Simulation summary

1. ScPaSe$_{4}$ [C2/m]: HSE06 calculated minimum direct band gap 1.96 eV, calculated E$_{g}$^SOC 1.82 eV, calculated lowest direct energy gap with spin–orbit effects 1.90 eV
2. MgV$_{4}$S$_{8}$ [F$\bar{4}$3m]: r2SCAN average electron effective mass 4.10 m_e
3. YAlB$_{4}$ [Pbam]: r2SCAN worst-axis ρ$_{0λ}$ 37.8 ×10⁻¹⁶ Ω m²
4. Y$_{3}$PdCu$_{2}$ [P4/mmm]: r2SCAN formation energy from the elements -0.44 eV per atom
5. SrAcPt2 [Amm2]: r2SCAN formation energy from the elements -1.08 eV per atom
6. Nd3Ni6Ga2 [Im-3m]: r2SCAN L* (CIELAB colour) 84, a* (CIELAB colour) 0.00, yellowness (b*) 12, CIELAB chroma 12
7. K$_{2}$PaCl$_{6}$ [C2/m]: r2SCAN+rVV10 shifted to the HSE06 gap long-wavelength index of refraction 1.65, ion-clamped dielectric constant 2.73, refractive index n (λ = 589 nm) 1.67, birefringence Δn at long wavelengths 0.009, birefringence (λ = 589 nm) 0.009, Abbe number (ν$_{d}$) 47
8. CsAgTiCl6 [P312]: HSE06 calculated minimum direct band gap 2.52 eV, calculated E$_{g}$^SOC 2.48 eV